Ni2IrPt2Cu9Ga2 (P2/m)
functional: r2SCAN+rVV10
density: 12.00 g/cm³
energy above competing phases: 71 meV/atom
cohesive energy: 4.70 eV/atom
states at Fermi level: 0.38 per eV per atom

Hf12C8As5 (P-6m2)
functional: DFT (r2SCAN)
density: 11.60 g/cm³
energy above competing phases: 51 meV/atom
cohesive energy: 7.09 eV/atom
states at Fermi level: 0.35 per eV per atom

Li2Rh3Sn (P-3m1)
functional: r2SCAN+rVV10
density: 8.88 g/cm³
energy above competing phases: 120 meV/atom
cohesive energy: 4.34 eV/atom
states at Fermi level: 0.50 per eV per atom

Li3NdOTeSe (P4/nmm)
functional: r2SCAN+rVV10
density: 4.76 g/cm³
energy above competing phases: 49 meV/atom

LaAgTa2O7 (P4122)
functional: DFT (r2SCAN)
density: 8.11 g/cm³
energy above competing phases: -1 meV/atom
cohesive energy: 6.81 eV/atom

Li2MgSiTe4 (I-4)
functional: r2SCAN+rVV10
density: 3.95 g/cm³
energy above competing phases: 17 meV/atom
cohesive energy: 3.21 eV/atom

beryllium orthosilicate (I-42d)
functional: DFT (r2SCAN)
density: 3.22 g/cm³
energy above competing phases: 75 meV/atom
cohesive energy: 6.31 eV/atom
experiment: Be2SiO4 (phenacite, R-3): density 2.98 g/cm³

Nb6Ni8Sn9 (F-43m)
functional: DFT (r2SCAN)
density: 8.13 g/cm³
energy above competing phases: 20 meV/atom
cohesive energy: 4.83 eV/atom
states at Fermi level: 0.27 per eV per atom

Mg7Fe2O9 (Fm-3m)
functional: r2SCAN+U
density: 4.13 g/cm³
energy above competing phases: 13 meV/atom

LiFe2Ir4Ga (Pmm2)
functional: DFT (r2SCAN)
density: 14.76 g/cm³
energy above competing phases: 96 meV/atom
cohesive energy: 5.50 eV/atom
states at Fermi level: 0.49 per eV per atom

GdAg24AlRh6F48 (P-1)
functional: r2SCANh
density: 6.41 g/cm³
energy above competing phases: 13 meV/atom

Ta3Pd4 (P4/mmm)
functional: DFT (r2SCAN)
density: 14.25 g/cm³
energy above competing phases: 14 meV/atom
cohesive energy: 6.15 eV/atom
states at Fermi level: 0.49 per eV per atom

Hf3CO (R3m)
functional: DFT (r2SCAN)
density: 13.09 g/cm³
energy above competing phases: 63 meV/atom
cohesive energy: 7.46 eV/atom
states at Fermi level: 0.26 per eV per atom

RbZr2N3 (I4/mmm)
functional: DFT (r2SCAN)
density: 5.34 g/cm³
cohesive energy: 5.91 eV/atom

CoNiPt2 (P4/mmm)
functional: DFT (r2SCAN)
density: 15.84 g/cm³
energy above competing phases: -4 meV/atom
cohesive energy: 5.33 eV/atom
states at Fermi level: 0.72 per eV per atom

W2As4S7 (R3)
functional: r2SCAN+rVV10
density: 4.76 g/cm³
energy above competing phases: 32 meV/atom
cohesive energy: 4.36 eV/atom

Cu10Al11SiO23(OH) (Pm)
functional: r2SCAN+U+rVV10
density: 4.91 g/cm³
energy above competing phases: 39 meV/atom

YFeNi4 (Cmmm)
functional: DFT (r2SCAN)
density: 7.72 g/cm³
energy above competing phases: -12 meV/atom
cohesive energy: 4.84 eV/atom
states at Fermi level: 0.49 per eV per atom

Ba8Pb4O15 (P4mm), spin-unpolarized
functional: hybrid DFT (HSE06)
density: 7.18 g/cm³

Ti8C4N (R-3m)
functional: DFT (r2SCAN)
density: 4.67 g/cm³
energy above competing phases: 15 meV/atom
cohesive energy: 6.60 eV/atom
states at Fermi level: 0.39 per eV per atom

CrTa16Mo7O48 (P-1)
functional: r2SCAN+U
density: 8.49 g/cm³
energy above competing phases: 136 meV/atom

nickeline (nickel monoarsenide)
functional: DFT (r2SCAN)
density: 7.87 g/cm³
energy above competing phases: 8 meV/atom
cohesive energy: 4.05 eV/atom
states at Fermi level: 0.46 per eV per atom
experiment: density 7.784 g/cm³ (nickeline)

Ce7Y2Pt2Pa2O24 (Immm)
functional: DFT (r2SCAN)
density: 8.11 g/cm³
energy above competing phases: 35 meV/atom
cohesive energy: 6.90 eV/atom

CaRu2B2 (Fddd)
functional: DFT (r2SCAN)
density: 6.06 g/cm³
energy above competing phases: 17 meV/atom
cohesive energy: 5.80 eV/atom
states at Fermi level: 0.51 per eV per atom

thallium arsenic selenide (R3m)
functional: r2SCAN+rVV10
density: 7.63 g/cm³
cohesive energy: 2.97 eV/atom
experiment: density 7.7 g/cm³

Zn9In14Te6Se24 (C2)
functional: r2SCAN+rVV10
density: 5.36 g/cm³
energy above competing phases: 55 meV/atom
cohesive energy: 3.11 eV/atom

Ti8Si16O47S (P1)
functional: r2SCANh
density: 3.18 g/cm³

KFe5Si2O12 (C2)
functional: r2SCAN+U
density: 3.66 g/cm³

TaW4C5 (P63/mmc)
functional: DFT (r2SCAN)
density: 15.25 g/cm³
cohesive energy: 7.97 eV/atom
states at Fermi level: 0.208 per eV per atom

CsZr3Te2 (P4/nmm)
functional: rev-vdW-DF2
density: 4.92 g/cm³
energy above competing phases: 64 meV/atom
states at Fermi level: 0.63 per eV per atom

TiCu4In5 (Cmmm)
functional: DFT (r2SCAN)
density: 8.05 g/cm³
energy above competing phases: 149 meV/atom
cohesive energy: 3.20 eV/atom
states at Fermi level: 0.44 per eV per atom

CsHf3N4 (P-6m2)
functional: DFT (r2SCAN)
density: 10.52 g/cm³
energy above competing phases: 122 meV/atom
cohesive energy: 6.38 eV/atom
states at Fermi level: 0.11 per eV per atom